Within HSE, the Mg-vacancy pair (Mg_Si–V_Si) in 4H-SiC (4H polytype, charge +1, spin 3/2, on the quasi-cubic site of Si and the quasi-cubic site of Si, about C1 symmetry, nucleus: Mg with 4 C at 2.10 to 2.49 Å, part of the defect, 3.6 Å from the atom with the most spin) (remark: a state with opposed spins is lower; the ground state is unsure) is found to have a ²⁵Mg nuclear quadrupole coupling constant of -15.6 MHz, an electric field gradient asymmetry parameter of 0.65, a ∫(ρ↑ − ρ↓) dV over the atom's Voronoi cell of 0.051 electrons, an atomic s spin population ρs (PAW sphere) of -0.004 electrons, a local p-channel spin population (PAW-sphere projection) of 0.016 electrons and a Nd↑ − Nd↓ in the atom's PAW sphere of 0.006 electrons.
Mg on Si's site next to P on Si's site in alpha-quartz SiO2 (space group P3221) (charge 0, spin 1/2, about C1 symmetry, nucleus: Mg with 4 O at 1.83 to 1.99 Å, part of the defect, 1.99 Å from the atom with the most spin) was studied in HSE (remark: HSE06, which gave the structure, may spread the hole too far), where its ²⁵Mg nuclear quadrupole coupling constant equals -15.8 MHz, its electric field gradient asymmetry parameter equals 0.84, its ∫(ρ↑ − ρ↓) dV over the atom's Voronoi cell equals -0.008 electrons, its atomic s spin population ρs (PAW sphere) equals -0.001 electrons, its local p-channel spin population (PAW-sphere projection) equals -0.002 electrons and its Nd↑ − Nd↓ in the atom's PAW sphere equals -0.001 electrons.
Within r²SCAN on HSE06 geometries, the H-H pair (Hᵢ–Hᵢ) in rock salt MgO (charge +1, spin 1/2, about D2h symmetry, nucleus: Mg with 6 O at 2.03 to 2.14 Å, 2.03 Å from the atom with the most spin, mean of 4 alike) (remark: this charge is never the stable one) is found to have a ²⁵Mg nuclear quadrupole coupling constant of -3.71 MHz and a ∫(ρ↑ − ρ↓) dV over the atom's Voronoi cell of 0.005 electrons.
Mg replacing Al (Mg_Al) in α-Al₂O₃ (space group No. 167) (charge 0, spin 1/2, about C1 symmetry, nucleus: Mg with 6 O at 1.90 to 2.34 Å, part of the defect, 2.34 Å from the atom with the most spin) was studied in PBEsol on HSE06 geometries, where its ²⁵Mg nuclear quadrupole coupling constant equals 7.30 MHz and its ∫(ρ↑ − ρ↓) dV over the atom's Voronoi cell equals 0.003 electrons.